First-principles data

Sr2RuFeO6 (No. 225), N_O center, 16.7% N-doped; PBE (remark: not the ground state); spin polarization near the Fermi level -13.45 %; largest local magnetic moment (spin contribution) 2.519 μ_B
MnZn(110) (No. 221), 4.2 Å thick layer; PBE (remark: not the ground state; doubtful); spin polarization near the Fermi level -63.02 %
NbMoCo4 (No. 216); PBEsol (remark: doubtful: differences from other cells or methods may come from unequal k-meshes, smearings or other settings); spin polarization near the Fermi level -8.71 %; largest local magnetic moment (spin contribution) 0.438 μ_B
Fe, film, in (111) orientation,, ca. 12 Å thick, outermost iron exchanged for manganese; PBEsol; spin polarization near the Fermi level 19.08 %; largest local magnetic moment (spin contribution) 3.316 μ_B
MnS2 (No. 227); PBEsol (remark: doubtful: the average over energy may be far from the value at the Fermi level itself, and can even change the other way); spin polarization near the Fermi level -9.55 %
L21 MnCo2Ge, Ni_Co center, 25% Ni-doped; r²SCAN (remark: doubtful: the average over energy may be far from the value at the Fermi level itself, and can even change the other way); spin polarization near the Fermi level 72.01 %
CoAuCuIn(110) (No. 216), 6.4 Å thick layer; PW91 (remark: doubtful); spin polarization near the Fermi level -58.89 %; largest local magnetic moment (spin contribution) 1.323 μ_B
MnNiP (No. 189), Cu_Ni center, 11.1% Cu-doped; PBEsol (remark: doubtful: the average over energy may be far from the value at the Fermi level itself, and can even change the other way); spin polarization near the Fermi level -46.75 %
hexagonal close-packed Ru, Co_Ru center, 4.17% Co-doped; PBE; spin polarization near the Fermi level 0.08 %; total spin magnetic moment of the cell 0.272 μ_B
Heusler TiFe2Sn, Sb_Sn center, substituted fraction x = 1/8; PBEsol (remark: doubtful); spin polarization near the Fermi level 2.65 %
NiAg (Pm-3m), (110) surface, 8.5 Å film; PBEsol (remark: doubtful); spin polarization near the Fermi level -73.25 %
MgAg3, film, in (111) orientation,, ca. 7 Å thick, outermost magnesium exchanged for titanium; PBEsol; spin polarization near the Fermi level 55.41 %; largest local magnetic moment (spin contribution) 1.314 μ_B
NiFe, (110) film, about 10 Å thick, with Mn for the outermost Fe; PBE (remark: doubtful); spin polarization near the Fermi level -42.05 %
Fe3Co2 (Fmmm); PBEsol; spin polarization near the Fermi level -36.10 %; largest local magnetic moment (spin contribution) 2.395 μ_B
FeCo4Pd (No. 8); PBEsol; spin polarization near the Fermi level -54.75 %; largest local magnetic moment (spin contribution) 2.537 μ_B; energy of mixing ΔE_mix (reference states: FeCo5 and FePd5, both in space group Cm) 52.58 meV atom⁻¹
TiCo2Mn(110) (No. 225), 8.0 Å thick layer; LDA (remark: doubtful); spin polarization near the Fermi level 13.08 %
Heusler VCo2Sn; PBEsol (remark: doubtful: the average over energy may be far from the value at the Fermi level itself, and can even change the other way); spin polarization near the Fermi level 44.38 %
MnFeCoNi(110) (No. 25), 4.0 Å thick layer; PBEsol; spin polarization near the Fermi level -55.34 %; largest local magnetic moment (spin contribution) 3.592 μ_B
Mn9AgIr2N3 (No. 164); PBE; spin polarization near the Fermi level 25.68 %; largest local magnetic moment (spin contribution) 2.718 μ_B; energy of mixing ΔE_mix (reference states: Mn3IrN and Mn3AgN, both in space group Pm-3m) -1.390 meV atom⁻¹
CoAg(11-20) (No. 187), 8.0 Å thick layer; PBEsol (remark: doubtful); spin polarization near the Fermi level -66.98 %
RuFeNiAl (No. 216), Pt_Ru center, substituted fraction x = 1/8; PBE (remark: doubtful: the average over energy may be far from the value at the Fermi level itself, and can even change the other way); spin polarization near the Fermi level -47.31 %
inverse Heusler Mn2CoSi (No. 216), Vac_Co (q = 0) center, 32-atom supercell; LAK (remark: doubtful: the average over energy may be far from the value at the Fermi level itself, and can even change the other way); spin polarization near the Fermi level -48.66 %